First-principles data

ZrSi₅N₈ (space group Pm); PBEsol; computed smallest direct gap: 2.585 eV
W₃MoS₈ (space group Imm2), ε = +2.4% along [001], all other strain components zero; PBE+D3(BJ); mean distance to the nearest neighbour: 2.408 Å; shortest distance from Mo to its first shell of neighbours: 2.405 Å; longest distance from Mo to its first shell of neighbours: 2.428 Å
CuScI3Br (space group Cm); PBE+D3(BJ); hole mass (harmonic mean over directions): 0.770 m_e
Sb2Te3 (space group R-3m), at 4.5 GPa; PBE+D3; computed band gap: 0.00 eV [experimental value: Sb2Te3 (R-3m) at ambient pressure: band gap 0.3 eV (300 K)]